- Sr2PdSn6(100) (Cmce, #64): GGA-PBEsol vacuum work function 3.1 eV
- antiperovskite Ti3TlC: r²SCAN bulk modulus 155 GPa
- ScAl15Si8Se8 (C2, #5): r²SCANh net magnetization 0.0 μ_B/atom
- ZrCuGa2(221) (P4/mmm, #123): r²SCAN E_surf 1.7 J m-2